Simulation summary

## pristine Ru(0001) slab, band of the bend of CH bonded to two C, Pt and Ru (mixed with the C-C stretch of CH bonded to two C, Pt and Ru; C-C stretch of CH2 bonded to C and Ru; the 4th highest in wavenumber of 8 such; one mode per cell) at the reacting site after the step Pt(MeCp)Me3 → C9H15Pt* + H* (Pt(MeCp)Me3 dissociates at a C-H bond of the ring's methyl), supercell cross-section 1.0 nm²
r2SCAN+rVV10 results
remark: the product may have lower forms
share of the named motion in the band: 42 %

## tetragonal GeO2, Ag_i, best-case growth conditions for incorporation, μ_Ag = 0 eV with the elemental standard state as zero
r2SCAN with HSE06 band edges + a hydrogenic model with r2SCAN's band mass results
remark: a lower state may be missing; not checked against measurements
formation energy with Fermi level at valence band top (charge 0): 8.50 eV

## N_Si–H complex near the SiO2/Si(001) interface (model 2), 8.3 angstroms inside the silicon from interface 1
HISS results
remark: one site in one model; one charge is only metastable; the passivant doesn't stay bonded at the defect; the same calculation in HSE06 missed its lab check
transition level above valence band of Si (+1/0): -0.26 eV

## vacancy-compensated Sc-doped HfO2 in the antipolar Pbca structure, 6.25% Sc on cation sites, 1.56% V_O on O sites, 0% biaxial strain relative to the polar phase's (001) plane, lowest-energy orientation for this phase, one Hf30Sc2O63 SQS cell
HSE06 on r2SCAN+rVV10 geometries results
remark: not checked against measurements
calculated band gap (counting any defect levels): 5.1 eV

## Sn-doped polar orthorhombic ZrO2 (Pca2₁) with Sn on 6.25% of cation sites, +2% biaxial strain relative to the polar phase's (001) plane, lowest-energy orientation for this phase, one Zr30Sn2O64 SQS cell
r2SCAN+rVV10 results
volume per cation site: 34.73 Å³
mean in-plane stress (positive if tensile): 5.2 GPa

## β-N4Si3 (space group No. 176), C_Si, total spin moment of 1 μB in the +1 charge state and 0 μB in the 0 charge state
DD-r2SCAN results
remark: one vibration describes it poorly; such values missed their lab check
effective phonon energy (charge +1, along the +1/0 configuration coordinate): 43 meV
Huang Rhys factor (charge 0, from the geometry of charge +1): 21
effective phonon energy (charge 0, along the +1/0 configuration coordinate): 73 meV
emission width at 0 K (electron capture at charge +1): 0.44 eV

## equilibrium [Sc(SO4)(H2O)5]⁺ + H2O ⇌ [Sc(SO4)(OH)(H2O)5] + H⁺ in aqueous solution, ligand, in any protonation state: sulfate
r2SCAN-D4/SMD//B3LYP-D4 with no outer waters and a literature proton hydration energy results
remark: the same calculation in ωB97M-V/SMD missed its lab check; the method's mean absolute error on like measurements is 4.0 log units
pKa at 25 °C: 6.1

## a-InGaZnO (In:Ga:Zn = 1:3:2), O atom (neighbours Ga at 1.83 Å (which has 4 O), Ga at 1.90 Å (4 O), In at 2.26 Å (6 O)), pristine, quenched model 7, 1 eV broadening, energies calibrated against the measured ZnO peak
LAK with a full core hole on r2SCAN geometries results
remark: such values missed their lab check; a learned potential made the glass
onset of the O K-edge absorption (where the cross-section reaches 0.25 Mb): 532.28 eV
centroid of the O K-edge absorption (over 528 to 548 eV): 538.40 eV
peak energy of the O K-edge absorption (1st of 2 peaks): 534.2 eV
peak energy of the O K-edge absorption (2nd of 2 peaks): 539.1 eV

## gaseous SnF4(SMe2), name: (dimethyl sulfide)tetrafluorotin
binary-encounter-Bethe (BEB) theory on G0W0 levels//ωB97X-D3(BJ) results
remark: not checked against measurements
electron energy at the peak of the ionization cross section: 90 eV

## diamond cubic Si (space group Fd-3m), As on Si's site next to S on Si's site, in its lowest form at each charge
hybrid DFT (HSE06) results
lowest principal value of the elastic dipole (positive if it expands the crystal) (charge 0): -2.6 eV
middle principal value of the elastic dipole (positive if it expands the crystal) (charge 0): -2.6 eV
highest principal value of the elastic dipole (positive if it expands the crystal) (charge 0): 9.1 eV

## hydroxylated hexagonal La2O3(0001), with 10.0 OH per nm², Al atom (in CH4AlO; bonded to O and C, and to 2 O of the surface) of the adsorbed product of the step O-AlMe2* + H2O → O-AlMe(OH)* + CH4 (earlier: AlMe3 monomer binds at O-H and loses Me as CH4), coverage 0.83 per nm²
PBEsol ΔSCF on r2SCAN+rVV10 geometries results
remark: not checked against measurements; one of several forms of this termination; the surface is metastable, as it has a lower form; the product may have lower forms; a little less sure, as it converged slowly
core-level Al 2p3/2 binding-energy shift (relative to Al bonded to 3 C in gaseous AlMe3): -2.45 eV

## a single Zn adatom on Os(0001)
transition-state theory on RPBE with r2SCAN+rVV10's prefactor results
remark: the same calculation in r2SCAN+rVV10 missed its lab check on barriers
rate per path of hopping in the easiest direction (25 °C): 4.1e+10 s⁻¹
rate per path of hopping in the easiest direction (100 °C): 9e+10 s⁻¹

## a-SiO2 (4.1 OH/nm²), band of the O-H stretch of hydrogen-bonded OH bonded to Si (one mode per cell) at the reacting site before the step O-H* + O-HfI3* → (O)2HfI2* + HI (earlier: HfI4 binds at O-H and loses I as HI), supercell cross-section 1.5 nm²
DFT-PBEsol results
remark: one small patch, and a learned potential made the glass
mean length of the stretching bonds: 0.991 Å

## glassy ZrSiO4, reaction Zr-O + NH3 → Zr-NH2 + H-O of one molecule with one Zr-O bond, at one representative 2.24 Å Zr–O bond, attacked Zr coordinated by 6 O, leaving O by 1 Si and 2 Zr at 106° and 129° to that bond
PBE0-D3(BJ) on r2SCAN+rVV10 geometries results
remark: a learned potential made the glass; the attacked bond doesn't fully break
calculated gap of the cell at Γ (at the transition state): 6.08 eV
calculated gap of the cell at Γ (in the product): 6.16 eV

## bare CoO(100), reaction Co* + TaCl5(g) → [1 Ta in Co's place, with 3 Cl adsorbed]* + CoCl2(g) at a top Co atom (originally bonded to 5 O), 1.42 nm² cell
HSE06-D3(BJ)//r2SCAN+rVV10 results
remark: not checked against measurements; a structure isn't fully relaxed
reaction energy of the conversion: -2.79 eV

## hydroxylated wurtzite ZnO(0001) with a bridging OH density of 5.6 × 10¹⁴ cm⁻², Cl atom (bonded to Zn of the surface; accepting an H bond from O) of reacted SiHCl3 (split into Cl2HSi (on O) and Cl (on Zn)), surface concentration Γ = 0.92 nm⁻²
r2SCAN on r2SCAN+rVV10 geometries results
remark: the slab has an unscreened polarization field; other products may be lower
Bader charge of Cl (ground state): -0.71 e
Bader charge of Cl (with the core hole, counting its charge): 0.03 e
adsorbate's gain of Bader electrons with the core hole (which overstates the charge transfer): 0.22

## gaseous SiMe3(acac), name: (acetylacetonato)trimethylsilane
binary-encounter-Bethe (BEB) theory on G0W0 levels//ωB97X-D3(BJ) results
remark: not checked against measurements
electron energy at the peak of the ionization cross section: 76 eV

## 4H-SiC(0001), with one OH on each top Si atom, ordered monolayer of the silanetriol C11H26O4Si (O-H* + R-Si(OH)3 → O-Si(OH)2R* + H2O, R = 11-hydroxyundecyl), 4.07 molecules per nm², 1 per cell
r2SCAN+rVV10 on rev-vdW-DF2 geometries results
remark: this kind of calculation missed its lab check; on the hexagonally stacked one of this polytype's two terraces; such changes were mostly too negative; the silanes aren't cross-linked; the uncoated slab has two close forms, which differ in work function
change in work function on coating (the step in the vacuum level, with no band bending): 0.73 eV

## amorphous InGaZnO4, O atom (bonded to 1 In and 3 Zn; 3.52 Å from the defect) at an O vacancy with one H 2.2 Å away (charge -1; as H on metal; the missing O was bonded to 1 In, 1 Ga and 1 Zn; the metals nearest to the vacant site are In at 1.6 Å, Ga at 1.7 Å, Zn at 2.5 Å, Zn at 2.7 Å and Ga at 3.7 Å)
DFT (r2SCAN) results
remark: not checked against measurements; a learned potential made the glass; metals trap two of the electrons, and in HSE06 such forms are almost never as stable as charge +1; without the cell's charged background, about 0.2 eV higher per unit of positive charge; with the core hole its sign may differ
initial-state O 1s binding-energy shift (relative to its element's mean in the defect-free film): -0.54 eV
initial-state O 1s binding-energy shift (relative to the same atom without the defect): -0.08 eV

## amorphous In-Ga-Zn oxide (In:Ga:Zn = 1:3:6), O atom (bonded to 1 Ga and 3 Zn; 1.82 Å from the defect) at an O vacancy with one H 3.7 Å away (charge -1; as H on metal; the missing O was bonded to 1 Ga and 3 Zn; the metals nearest to the vacant site are Ga at 1.3 Å, Ga at 1.7 Å, Zn at 2.3 Å, Zn at 3.3 Å and Zn at 3.4 Å)
DFT (r2SCAN) results
remark: not checked against measurements; a learned potential made the glass; metals trap two of the electrons, and in HSE06 such forms are almost never as stable as charge +1; without the cell's charged background, about 0.2 eV higher per unit of positive charge; with the core hole its sign may differ
initial-state O 1s binding-energy shift (relative to its element's mean in the defect-free film): -0.33 eV
initial-state O 1s binding-energy shift (relative to the same atom without the defect): -0.13 eV

## rhombohedral LaAlO3 (space group R-3c), F on O's site next to a vacancy of Al, charge -2
DFT (r2SCAN) results
remark: such values missed their lab check
initial-state O 1s binding-energy shift from the perfect crystal (one atom 2.2 Å from the defect's centre): -0.90 eV
initial-state O 1s binding-energy shift from the perfect crystal (mean over 3 atoms 2.3 Å from the defect's centre): -0.91 eV
initial-state O 1s binding-energy shift from the perfect crystal (one atom 3.0 Å from the defect's centre): -0.85 eV
initial-state O 1s binding-energy shift from the perfect crystal (mean over 2 atoms 3.3 Å from the defect's centre): -0.11 eV
initial-state O 1s binding-energy shift from the perfect crystal (mean over 2 atoms 3.4 Å from the defect's centre): -0.08 eV

## tetragonal ZrO2:Al,W (P42/nmc, 12.5% Al and 6.25% W relative to all cations), no applied stress, one SQS realization with cell contents Zr26Al4W2O64
r2SCAN+rVV10 results
remark: the tetragonal cell is distorted, and is tetragonal only on average
mean bond length of Zr: 2.136 Å

## AlN, (Zn_Al + V_N) complex, charge +1, spin 1/2, about Cs symmetry, nucleus: N with 4 Al at 1.85 to 1.91 Å, 1.85 Å from the atom with the most spin, mean of 2 alike
PBEsol on HSE06 geometries results
isotropic ¹⁴N hyperfine coupling a: 4.49 MHz
axial ¹⁴N hyperfine coupling b (A∥ = a + 2b): 1.47 MHz
quadrupole coupling eQVzz/h of ¹⁴N: 0.43 MHz
net spin on the atom (in its Voronoi cell): 0.029 electrons

## bare θ-TaN(0001), ending in Ta, surface Ta atom (bonded to 3 N, and to 2 Cl of the adsorbate; level with the adsorbate-free surface's top heavy atom) beside reacted MoO2Cl2 (split into ClMo (on Ta), 2 × O (on Ta) and Cl (on Ta)), surface concentration Γ = 1.12 nm⁻²
r2SCAN ΔSCF on r2SCAN+rVV10 geometries results
remark: its lab check passed, but had no case like this; the surface is metastable, as it has a lower form; other products may be lower
core-level Ta 4f7/2 binding-energy shift (relative to the substrate's own line): -0.43 eV
initial-state part of the Ta 4f7/2 shift (relative to the substrate's own line): -0.05 eV
final-state (screening) part of the Ta 4f7/2 shift (relative to the substrate's own line): -0.38 eV